Calculated properties

the reaction Mo((CH3)3CN)2N* → Mo((CH3)3CN)2* + N* on Mo/N-terminated β-Mo2N(001); rev-vdW-DF2 (remark: the program warned about an electronic state); breaking Mo-N bond distance at the TS 3.31 Å; imaginary frequency of the transition state (magnitude, rigid slab) 86 cm-1; net charge on the adsorbate at the saddle point (Bader partitioning) -1.63 e; ZPVE correction to the forward barrier height -0.03 eV
elementary step Mo((CH3)3CN)(ads) → Mo(ads) + (CH3)3CN(ads) on the Mo(321) surface; rev-vdW-DF2; breaking Mo-N bond distance at the TS 3.16 Å; imaginary frequency of the transition state (magnitude, rigid slab) 86 cm-1; net charge on the adsorbate at the saddle point (Bader partitioning) -0.90 e; ZPVE correction to the forward barrier height -0.01 eV